Computed values

Task: estimate the r2SCAN shifted to the HSE06 gap result for SrCa$_4$Co$_2$N$_4$ in P4/ncc.
Answer: refractive index at long wavelengths 2.52, electronic permittivity 6.36, refractive index at 589 nm 3.06, birefringence at long wavelengths 0.023, birefringence at 589 nm 0.238 and onset of direct absorption at 1 per μm 1.75 eV

Task: estimate the DFT-r2SCAN result for Sc8Ru2Zn in Imm2 (remark: metallic, and in good metals electrons carry most of the heat).
Answer: bulk over shear modulus 3.05, longitudinal sound speed 5.06 km/s, transverse sound speed 2.42 km/s, mean sound speed 2.72 km/s, Debye temperature 296 K and minimum lattice thermal conductivity 0.73 W/(m K)

Q: What does r2SCAN+rVV10 shifted to the HSE06 gap give for CsAsS in C2/m?
A: The calculated onset above band gap is 0.05 eV, the onset of direct absorption at 10 per μm is 1.25 eV, the direct absorption at 589 nm is 3.2 per μm and the efficiency of an ideal solar cell 0.5 μm thick by direct absorption is 30.8 %.

Task: estimate the r2SCAN+rVV10 result for BaAgAuSe$_2$ in Cmme.
Answer: bulk modulus 54 GPa

Q: What does r2SCAN+rVV10 shifted to the HSE06 gap give for C$_9$H$_{13}$NO$_6$ in P2$_1$?
A: The refractive index at long wavelengths is 1.56, the electronic permittivity is 2.45, the refractive index at 589 nm is 1.58, the birefringence at long wavelengths is 0.032, the birefringence at 589 nm is 0.034 and the Abbe number is 72.

Q: What does DFT-r2SCAN give for Hf$_2$MnCo in Fm$\bar{3}$m (remark: metallic, and in good metals electrons carry most of the heat)?
A: The bulk over shear modulus is 1.88, the longitudinal sound speed is 4.71 km/s, the transverse sound speed is 2.62 km/s, the mean sound speed is 2.92 km/s, the Debye temperature is 348 K and the minimum lattice thermal conductivity is 0.89 W/(m K).

Task: estimate the DFT-r2SCAN result for RhZn4 in I4/m.
Answer: colour CIELAB (L*) 79, colour CIELAB (a*) -1, colour CIELAB (b*) 5 and colour CIELAB (C*) 5

Task: estimate the r2SCAN+rVV10 result for Hg$_2$Cr$_2$O$_8$·H$_2$O in C2/c.
Answer: energy of formation -1.30 eV/atom

Q: What does DFT-r2SCAN give for Y$_2$Au$_6$Al in P$\bar{3}$m1?
A: The volume is 20.0 Å³/atom.

Task: estimate the DFT-r2SCAN result for Ba$_2$Pd$_4$BiAs$_3$ in P$\bar{4}$m2.
Answer: density 8.42 g/cm³

Q: What does r2SCAN+rVV10 give for RbAcAu$_2$Sb$_2$ in P$\bar{3}$m1?
A: The energy of formation is -0.85 eV/atom.

Q: What does DFT-r2SCAN give for Mg$_3$TiCo$_2$ in Fd$\bar{3}$m?
A: The quadrupole coupling size (Ti) is 16.9 MHz, the highest NQR line (Ti) is 3.61 MHz, the field gradient Vzz (Co) is 0.66 ×10²¹ V/m², the field gradient's asymmetry (Co) is 0.00, the quadrupole coupling size (Co) is 6.75 MHz and the highest NQR line (Co) is 1.45 MHz.